Simulation summary

crystal; space group; system; functional; remark; result
Rh5VMg2B2 (110); P4/mbm; -; r2SCAN; -; E_surf 2.23 J/m2
TlRuO3; Fd-3m; -; r2SCAN; -; net spin moment 0.00 Bohr magnetons per atom
Zr2TaNb2Mn6Fe2Al2; I-4; -; r2SCAN; -; "mass per unit volume 7.59 g/cm^3; E_compound − E_competing phases 71 meV atom⁻¹; E_coh per atom 4.70 eV per atom; total density of states (TDOS) at EF 0.72 per eV per atom"
AuCoCuSe3; Pca2_1; -; r2SCAN+rVV10; the magnetic order is undecided; net spin moment 0.14 Bohr magnetons per atom
Tm2BaO4; Pnma; -; r2SCAN; -; "mass per unit volume 8.57 g/cm^3; E_compound − E_competing phases -4 meV atom⁻¹"
BeScPS; P3m1; -; r2SCAN+rVV10; -; heat of formation -1.37 eV per atom
In3Mg2Ba3 (010); Cmcm; -; r2SCAN; -; electron work function 2.43 eV
AuCu2CoReGe; P4/nmm; -; r2SCAN; the magnetic order is undecided; net spin moment 0.16 Bohr magnetons per atom
ErY3Cu4Ge4; Pm; -; r2SCAN+rVV10; -; cell volume per atom 18.6 A^3/atom
Re4Ca2SrBaO12; P4_2mc; -; HSE06; -; net spin moment 0.00 Bohr magnetons per atom
Ti5O8; P1; -; r2SCAN+U; -; "mass per unit volume 4.20 g/cm^3; E_compound − E_competing phases 79 meV atom⁻¹"
SnPdCoSc; P4/nmm; -; r2SCAN; -; K0 132 GPa
SnCrF7; P2_1; -; r2SCAN+U+rVV10; -; heat of formation -2.80 eV per atom
Sc2LiS3 (10-13); P-3m1; -; r2SCAN; -; electron work function 3.23 eV
Li3KS2; P-3m1; -; r2SCAN; -; heat of formation -1.43 eV per atom
WRu2O6; P-42_1m; NM calculation; r2SCAN; -; heat of formation -1.57 eV per atom